Calculated properties

According to LDA, Ti10BC5Si4 (P2/m, No. 10) has a theoretical VBM–CBM gap of 0.0 eV. At the HSE06 level, GaAl4N5 (I4/m, No. 87) shows a theoretical VBM–CBM gap of 4.9 eV. At the r2SCAN+rVV10 level, HfTiCu (P4/nmm, No. 129) shows a theoretical VBM–CBM gap of 0.0 eV. At the SG4 level, Pd3TeSe3 (Cm, No. 8) shows a theoretical VBM–CBM gap of 0.0 eV. According to HISS, NbWMo2 (010) (Immm, No. 71) (9.0 Å film) has a theoretical VBM–CBM gap of 0.0 eV. At the HSE06 level, the (11-20) surface of VNiGa (P-6m2) (6.1 Å film) shows a theoretical VBM–CBM gap of 0.0 eV. According to HISS+SOC, the (010) surface of SrLaCuSe3 (P21/m) (10.3 Å film) has a theoretical VBM–CBM gap of 2.3 eV. At the vdW-DF3-opt1 level, Ag4SnSb (110) (P4/mmm, No. 123) (10.5 Å film) shows a theoretical VBM–CBM gap of 0.0 eV. According to LDA, a (001)-oriented film of Nb2W (about 10 Å thick, with Ta for the outermost Nb) has a theoretical VBM–CBM gap of 0.0 eV. At the HSE12 level, the (010) surface of SnGeTe3 (Ima2) (18.9 Å film) shows a theoretical VBM–CBM gap of 0.0 eV. According to PBEsol, TaW2Mo4 (010) (Cm, No. 8) (7.9 Å film) has a theoretical VBM–CBM gap of 0.0 eV. At the r2SCAN level, PdAu2In6 (001) (Immm, No. 71) (13.7 Å film) shows a theoretical VBM–CBM gap of 0.0 eV. According to LDA, the (110) surface of TiNiAl2 (P4/mmm) (10.0 Å film) has a theoretical VBM–CBM gap of 0.0 eV. At the AM05 level, In3Ga2As3Sb2 (F222) shows a theoretical VBM–CBM gap of 0.0 eV. At the DD-PBE0 level, Br2ICl (C2/m, No. 12) shows a theoretical VBM–CBM gap of 2.0 eV. At the HSEsol level, ZnPb3S3Se (Amm2) shows a theoretical VBM–CBM gap of 0.5 eV. According to HSE06, La2YScO6 (010) (P21/c, No. 14) (5.9 Å film) has a theoretical VBM–CBM gap of 4.4 eV. At the LDA level, Au3InSb2 (100) (I4/mmm, No. 139) (7.9 Å film) shows a theoretical VBM–CBM gap of 0.0 eV. According to r2SCAN, the (010) surface of Y2IrSi (Amm2) (4.1 Å film) has a theoretical VBM–CBM gap of 0.0 eV. According to HSE06+D3, a sheet of BaSe2O5 (C2/c) (2 layers) has a theoretical VBM–CBM gap of 4.7 eV. According to HSE06, CaCu3SiGe3O12 (R-3, No. 148) has a theoretical VBM–CBM gap of 4.2 eV. At the HISS level, Sr2YO3 (C2/m, No. 12) shows a theoretical VBM–CBM gap of 0.0 eV. At the HSE06 level, the (11-20) surface of ZnHfN2 (P3m1) (6.5 Å film) shows a theoretical VBM–CBM gap of 3.1 eV. According to LDA, Gd2S3-type Y2O3 has a theoretical VBM–CBM gap of 2.7 eV. In experiments on Y2O3 (Ia-3), the band gap is 5.6 eV (approximate value). According to HSE06, a sheet of GeTe (P3m1) (1 layer) has a theoretical VBM–CBM gap of 2.4 eV. Measurements on bulk GeTe (amorphous) find an optical gap of 0.7 eV (298 K, Tauc gap). According to HSE06+D3(BJ), AlPSe3 (R3) has a theoretical VBM–CBM gap of 1.1 eV. At the r2SCAN level, the (11-20) surface of PbSnPo2 (R-3m) (6.9 Å film) shows a theoretical VBM–CBM gap of 0.0 eV. According to AM05, FePdNi (P-6m2, No. 187) has a theoretical VBM–CBM gap of 0.0 eV. At the PBEsol+DMFT level, the (001) surface of Mo2VO6 (P42/mnm) (4.2 Å film) shows a theoretical VBM–CBM gap of 2.3 eV. At the PBEsol level, Ta4Co3Ru5Al4 (P-43m) shows a theoretical VBM–CBM gap of 0.0 eV. At the r2SCAN level, Ti6CBi2 (I4/mmm) shows a theoretical VBM–CBM gap of 0.0 eV. At the HSE06 level, Cd3HgS3Se (Cm) shows a theoretical VBM–CBM gap of 1.4 eV.